Computed values

In4GaSb5 in R-3m
functional: GGA-PBEsol
volume: 26.6 Å³/atom